Calculated properties

At the HSE06 hybrid DFT level, ZrNbGaC (#187) (P-6m2 order with 0% unlike pairs) shows a density of states within about 0.4 eV of the Fermi level of 0.311 states/eV per atom.
At the r2SCAN meta-GGA level, Zr2VAl3 (#166) (spins ferromagnetic) shows a density of states within about 0.4 eV of the Fermi level of 0.737 states/eV per atom, a spin polarisation near the Fermi level of -1.56 % and a largest spin moment on one atom of 1.128 μB.
According to OFR2, Ga6AlAsSb6 (#160) has a density of states within about 0.4 eV of the Fermi level of 0.054 states/eV per atom.
At the DFT (PBEsol) level, Ga6AlN6Sb (R3m) shows a density of states within about 0.4 eV of the Fermi level of 0.096 states/eV per atom.
According to r2SCAN meta-GGA, Sc2MnAgC (#123) (+1.5% shear strain between [001] and [110]) has a density of states within about 0.4 eV of the Fermi level of 0.478 states/eV per atom, a largest spin moment on one atom of 3.367 μB, an energy relative to the unstrained cell of 0.719 meV/atom and a shear stress of 0.937 GPa.
According to rVV10, TaMnSe5 (#11) (+0.75% uniaxial strain along [010]) (remark: not the ground state) has a density of states within about 0.4 eV of the Fermi level of 0.404 states/eV per atom, a spin polarisation near the Fermi level of 22.95 %, a largest spin moment on one atom of 3.444 μB, an energy relative to the unstrained cell of 0.422 meV/atom and a uniaxial stress, positive in tension of 0.805 GPa.
According to r2SCAN meta-GGA, RuPN (#14) has a density of states within about 0.4 eV of the Fermi level of 0.309 states/eV per atom and an energy relative to the Pmn21 order of 108.4 meV/atom.
At the HSE06 hybrid DFT level, PbSn2HgTe4 (#10) shows a density of states within about 0.4 eV of the Fermi level of 0.259 states/eV per atom.